DFT results

Compound, Case, Theory, Remark, "log10 rate constant (cm3 molecule-1 s-1, 100 °C, high-P limit)", "log10 rate constant (cm3 molecule-1 s-1, 200 °C, high-P limit)", "log10 rate constant (cm3 molecule-1 s-1, 300 °C, high-P limit)", "log10 rate constant (cm3 molecule-1 s-1, 400 °C, high-P limit)"
the gas-phase ligand exchange Ti(N(CH3)2)2Cl2 + Al(CH3)3 → Ti(N(CH3)2)(CH3)Cl2 + Al(N(CH3)2)(CH3)2, -, transition-state theory with Eckart tunneling on ωB97M-V//ωB97X-D3(BJ), "not checked against measurements; overstated, as the saddle lies below the reactants", -16.6, -16.4, -16.2, -16.1
gas-phase reaction Pt(C5H4CH3)(CH3)3 + CH3CH2OH → Pt(CH3CH2O)(CH3)3 + C5H5CH3, MeCpH: 1-methylcyclopentadiene, transition-state theory with Eckart tunneling on PBE0-D3(BJ)//ωB97X-D3(BJ), the same calculation in ωB97M-V missed its lab check on rates, -28.4, -24.5, -22.8, -21.7